According to r2SCAN+rVV10, glassy C-Si (42 at.% Si, balance C, 2.582 g/cm3) (remark: a learned potential made the glass) has an E-modulus of 246.423 GPa, a mean nearest-neighbour bond distance of 1.873 Å, a formation energy of 0.366 eV per atom and a pressure of -8.412 GPa.